Crystal  Symmetry  System  Theory  Remark  Result
an O vacancy with added F near the interface of amorphous SiO2 on amorphous InGaZnO4 (model 2)  -  0.5 Å into the amorphous InGaZnO4 from interface 1  HISS  one site in one model; includes a wider rearrangement of the stack; a lower structure may be missing; not checked against measurements  energy change on passivation, atoms exchanged with F2 molecules, Fermi level at midgap of amorphous InGaZnO4 (negative if exothermic) -3.73 eV; passivation energy relative to HF less 1/2 H2, EF at midgap of amorphous InGaZnO4 (negative if exothermic) -0.69 eV
pristine Mo(110)  -  reaction [C5H7O2]* + MoO2Br2 → Br* + [C5H7O2]MoO2Br* at a full inhibitor layer of acetylacetone (enol) (bound by Hacac → C5H7O2* + ½ H2; 3.3 per nm²), surface cell area 1.54 nm²  optB88-vdW//r2SCAN+rVV10  not checked against measurements  reaction energy from the separated reactants to the adsorbed products -0.34 eV
diamond cubic Si  Fd-3m  interstitial Si, charge -1, spin 1/2, about C2v symmetry, nucleus: Si with 4 Si at 2.29 to 2.46 Å, part of the defect and with the most spin, mean of 2 alike  r2SCAN on HSE06 geometries  probably depends on the cell's size; sensitive to the k-mesh  N↑ − N↓ in the atom's Voronoi cell 0.133 electrons
aqueous hydrolysis step [Ge(C6H4O2)(OH)3]⁻ + H2O → [Ge(C6H4O2)(OH)4]²⁻ + H⁺  -  ligand, in any protonation state: catecholate  PBE0-D3(BJ)/SMD//B3LYP-D4 with no outer waters and a literature proton hydration energy  the same calculation in ωB97M-V/SMD missed its lab check; the method's mean absolute error on like measurements is 4.1 log units  dissociation constant (pKa, 25 °C) 18.2
tetragonal P42/nmc phase of Hf0.5Zr0.5O2 with Y (3.12% of cation sites) and Gd (3.12% of cation sites), charge-balanced by vacancies on 1.56% of the O sublattice  -  zero external stress, random alloy modelled by one Hf15Zr15YGdO63 SQS  r2SCAN+rVV10  not checked against measurements  tr(ε∞)/3 4.89
low-cristobalite SiO2 (101) facet terminated by single silanols at 4.9/nm²  -  surface O atom (bonded to Si, and to Hf of the adsorbate; 0.2 Å above the adsorbate-free surface's top heavy atom) beside reacted Hf(NEt2)4 (turned into C16H41HfN4 (with H from the slab, on O)), adsorbed at a surface density of 0.61 × 10¹⁴ per cm²  r2SCAN+rVV10  other products may be lower  d(O–Si) 1.58 Å; d(O–Hf_ads) 2.12 Å
isolated system of one neutral niobium atom and one neutral silver atom  -  most stable electronic state found, E = 0 for the dissociated atoms  scalar-relativistic ωB97M-V  not checked against measurements  pair interaction energy at an interatomic distance of 2.2 Å -0.150 eV; pair interaction energy at an interatomic distance of 2.4 Å -1.106 eV
gas-phase dissociation WOCl4(NCMe) → WCl4(NCMe) + O  -  NCMe: acetonitrile  PBE0-D3(BJ)//ωB97X-D3(BJ)  not checked against measurements  BDE at 0 K 5.57 eV
oxygen interstitial defect in a-In-Zn-O, In/Zn = 1/3  -  at a site where it rests at charge 0 as a peroxide ion, with O bonded to Zn at 1.94 Å, Zn at 2.08 Å, Zn at 2.15 Å, and O bonded to Zn at 1.99 Å, Zn at 2.14 Å, Zn at 2.29 Å, Fermi level at the conduction band minimum, against ½O2  HISS  a learned potential made the glass; not checked against measurements, and a related check on crystals missed; one site in one model; includes a lasting rearrangement of the glass  formation energy in charge state -2 -1.13 eV
the gas-phase dissociation AlMe2(NEtMe) → AlMe(NEtMe) + CH3  -  -  B2GP-PLYP-D3(BJ)//ωB97X-D3(BJ)  not checked against measurements  BDE at 0 K 3.49 eV
Mo5Si3  I4/mcm  randomly placed Si vacancies, 6.2 per 100 lattice sites, or 17% of the Si sites  GGA-PBEsol  -  typical Si–Si NN distance 3.26 Å; typical nearest-neighbor distance from Si to Mo 2.50 Å; typical Mo–Mo NN distance 2.65 Å
polar orthorhombic ZrO2 (space group 29) with a cation-site Te fraction of 3.12%  -  zero external stress, random alloy modelled by one Zr31TeO64 SQS  r2SCAN+rVV10  -  Te effective coordination number 4.6; d_mean(Te), bond length 2.063 Å; Zr effective coordination number 6.8; d_mean(Zr), bond length 2.148 Å; O effective coordination number 3.4; d_mean(O), bond length 2.145 Å
a single Pt adatom at an A step (with a square microfacet) of Pt(111)  -  -  transition-state theory on RPBE with PBEsol's prefactor  the same calculation in r2SCAN+rVV10 missed its lab check on barriers; the prefactor is assumed, and may be tenfold off  per-path rate constant for interlayer exchange down the step at 25 °C 1e+07 s⁻¹; per-path rate constant for interlayer exchange down the step at 100 °C 1.2e+08 s⁻¹; per-path rate constant for interlayer exchange down the step at 250 °C 1.9e+09 s⁻¹; per-path rate constant for interlayer exchange down the step at 400 °C 8.7e+09 s⁻¹
clean NiSi(010) (Pnma setting, b the shortest axis)  -  surface Ni atom (bonded to 6 Si, and to Si of the adsorbate; 1.3 Å below the adsorbate-free surface's top heavy atom) beside reacted SiH2 (split into SiH (on Ni and Si) and H (on Ni)), adsorbed at a surface density of 0.89 × 10¹⁴ per cm²  RPBE ΔSCF on r2SCAN+rVV10 geometries  its lab check passed, but had no case like this; the thin slab distorts; the surface is metastable, as it has a lower form; other products may be lower  Ni 2p3/2 chemical shift referenced to the substrate's own Ni 2p3/2 line -0.32 eV
polar orthorhombic (Pca21) HfO2 with Gd on 6.25% of the cation sites, Sc on 6.25% of the cation sites and compensating vacancies on 3.12% of the O sites  -  stress-free, one quasi-random Hf28Gd2Sc2O62 cell, lowest unconstrained path found for polarization reversal in 32 formula units  GGA-PBEsol  not checked against measurements  switching barrier Eb 34.6 meV per formula unit
gas-phase dissociation Rh(acac)(C4H6) → Rh(acac) + 1,3-C4H6  -  acac: acetylacetonato, ligand: butadiene  r2SCAN-D4//ωB97X-D3(BJ)  not checked against measurements; a ground state's spin is unsure  BDE at 0 K 3.39 eV